Crystal & Symmetry & Functional & Shear modulus [GPa] & Young's modulus [GPa] \\
\hline
CsCuCdTe2 & Cmme & r²SCAN+rVV10 & 9 & 23 \\
GdCu3Al2 & Cmmm & DFT (r2SCAN) & 66 & 165 \\
Cr$_{2}$NiGeO$_{6}$ & R3, no. 146 & r²SCAN+U & 118 & 302 \\
GaBe$_{4}$Co & F$\bar{4}$3m, no. 216 & DFT (r2SCAN) & 152 & 347 \\
BeNiB & Cmcm, no. 63 & DFT (PBE) & 106.5 & 270 \\
α-KHF2 & I4/mcm & DFT (PBE) & 13 & 32 \\
Ni$_{3}$Hf & R$\bar{3}$m, no. 166 & DFT (r2SCAN) & 92 & 239 \\
BeCr$_{2}$B$_{3}$ & P6$_{3}$/mmc, no. 194 & DFT (r2SCAN) & 205 & 486 \\